First-principles data

| Crystal | Symmetry | Case | Functional | net magnetic moment μ [Bohr magnetons per atom] |
|---|---|---|---|---|
| ZnMnF₄ | P2₁2₁2, #18 | - | r²SCANh | 0.83 |
| FeRuBi₂O₆ | P4/mmm, #123 | under an applied pressure of 5 GPa | PBEsol | 0.54 |
| Mn2ClI5 | Amm2 | - | r²SCAN+rVV10 | 1.00 |
| Nb₃TiS₄Se₄ | P3m1, #156 | - | optB88-vdW | 0.00 |
| Co4PdCu | P-6 | +1.6% uniaxial strain along [11-20] | PBEsol | 1.19 |
| CoFe₃Si₄ | R3, #146 | - | PBEsol+SOC | 0.20 |
| Al₂CoFe₅ | Pbam, #55 | - | PBEsol | 1.55 |
| MnCsC₃N₃ | Fm3̄m, #225 | uniaxially strained by -2.25% along [111], zero transverse strain | OFR2 | 0.12 |